yttrium hafnium nitride Y₄HfN₅ (space group I4), V_{N}×
functional: r2SCAN
total magnetic moment difference (cell with one vacancy minus perfect cell): 0.00 μB

hafnium titanium carbide HfTi₃C₄ (space group Pm3̄m), V_{C}×
functional: r2SCAN
total magnetic moment difference (cell with one vacancy minus perfect cell): 0.00 μB

VP₂O₇ (space group P2₁), Vac_{V}×
functional: r2SCAN+U
total magnetic moment difference (cell with one vacancy minus perfect cell): -5 μB

bismuth copper oxyselenide (BiCuOSe) (space group P4/nmm), V_{Bi}×
functional: r2SCAN+rVV10
total magnetic moment difference (cell with one vacancy minus perfect cell): 0.00 μB

silver copper aluminum sulfide AgCuAl₂S₄ (space group I4̄2m), V_{Cu}×
functional: r2SCAN
total magnetic moment difference (cell with one vacancy minus perfect cell): 0.00 μB

KGe₂N₃ (space group Cmc2₁), V_{N}×
functional: r2SCAN
total magnetic moment difference (cell with one vacancy minus perfect cell): 1 μB

magnesium manganese fluoride Mg₂MnF₆ (space group P3̄1m), V_{Mn}×
functional: r2SCAN+rVV10
total magnetic moment difference (cell with one vacancy minus perfect cell): 4.65 μB

NaGaGe₂O₆ pyroxene, V_{O}×
functional: HSE06
total magnetic moment difference (cell with one vacancy minus perfect cell): 0.00 μB

scandium tellurate (Sc₂TeO₆) (space group P321), V_{O}×
functional: r2SCAN
total magnetic moment difference (cell with one vacancy minus perfect cell): 0.00 μB

Zr₄SiC₃ (space group P6₃/mmc), V_{Si}×
functional: r2SCAN
total magnetic moment difference (cell with one vacancy minus perfect cell): 0.00 μB

barium niobium oxide Ba₂NbO₄ (space group I4/mmm), V_{O}×
functional: r2SCAN
total magnetic moment difference (cell with one vacancy minus perfect cell): 0.35 μB

Han purple (BaCuSi₂O₆) (space group I4₁/acd), V_{O}×
functional: r2SCAN
total magnetic moment difference (cell with one vacancy minus perfect cell): 0.00 μB

NpTi2O6 (space group C2/m), neutral O vacancy
functional: r2SCAN
total magnetic moment difference (cell with one vacancy minus perfect cell): 1.97 μB

gamma-Ni₃₁Si₁₂, V_{Ni}×
functional: r2SCAN
total magnetic moment difference (cell with one vacancy minus perfect cell): 0.00 μB

Zn3Te2Se (space group Cc), neutral Zn vacancy
functional: r2SCAN+rVV10
total magnetic moment difference (cell with one vacancy minus perfect cell): 0.00 μB

AcCoC2 (space group Amm2), neutral C vacancy
functional: r2SCAN
total magnetic moment difference (cell with one vacancy minus perfect cell): 0.00 μB